First-principles data

Compound; Space group; System; Theory; Remark; Result; experimental value
SrCaPtAl intermetallic; #160; (112̄0) slab, film thickness 8.6 Å; HSE06; -; work function 3.2 eV; -
HfCo6Zn5; -; (010) film, about 12 Å thick ({110} on the underlying cubic axes), with Hg for the outermost Zn; N12; -; "density of states within about 0.2 eV of the Fermi level 0.975 states/eV per atom; spin polarisation near the Fermi level -49.88 %; largest spin moment on one atom 1.005 μB"; -
ScGe₂TaO₈; #82; neutral Ge vacancy (site 2 of 2), simulation box of 24 atoms; PBEsol; -; "net spin moment of the cell 4 μB; largest spin moment on one atom 0.637 μB"; -
Cd₄ZnSeTe₄; #119; (100) slab, film thickness 9.0 Å; PBEsol; -; surface energy 0.3 J/m2; -
barium platinum phosphide (BaPt₂P); #141; S replacing P, substitution level 1/8; PET-OMat-S (machine-learned potential); -; substitution energy 0.0 eV; -
PdGeSe₄; -; sheet; PBEsol; -; electron affinity 5.1 eV; -
LaPd₂SbP; #67; Cu replacing Pd (5-fold site), substitution level 1/12; MACE-MPA-0 (machine-learned potential); -; substitution energy 0.8 eV; -
Rb2AgBiCl6; I4/m; (100) surface, 11.0 Å film; HSE06; -; electron affinity 3.5 eV; -
orthorhombic AIS; -; (100) slab, film thickness 14.0 Å; PET-MAD-S 1.6 (machine-learned potential); -; surface energy 0.4 J/m2; -
Tl₅Te₂Br; #140; neutral Br vacancy, 32-atom supercell, referenced to the pure elements; r2SCAN; -; defect formation energy 2.9 eV; -
La₆RhCo intermetallic; #148; Ru replacing Rh, substitution level 1/4; BLYP; -; density of states within about 0.4 eV of the Fermi level 1.239 states/eV per atom; -
HfZr₄CN₄; #44; (010) slab, film thickness 6.8 Å; HSE06; doubtful; density of states within about 0.2 eV of the Fermi level 0.179 states/eV per atom; -
hafnium titanium vanadium nitride (Hf₂Ti₃VN₆); #6; -; PBEsol+DMFT; -; "largest lasting moment of a d shell in the paramagnet 2.096 μB; largest instantaneous moment of a d shell 2.512 μB"; -
Ta₅BGe₃; #193; neutral C interstitial, simulation box of 36 atoms; PBEsol; -; density of states within about 0.4 eV of the Fermi level 0.409 states/eV per atom; -
cadmium mercury zinc telluride (CdHgZn₅Te₇); #160; neutral antisite Hg on the Zn sublattice (site 1 of 5), 42-atom supercell, referenced to the pure elements; r2SCAN+SOC; doubtful: it includes the strain energy of another functional's geometry; defect formation energy 0.7 eV; -
bridgmanite (magnesium metasilicate); #62; -; evGW0@r2SCAN; -; "computed widest gap near the Fermi level 9.502 eV; computed gap between filled and empty levels 9.502 eV"; MgSiO3 (enstatite, Pbca): band gap = 8.8 eV (300 K, normal-incidence specular reflectance)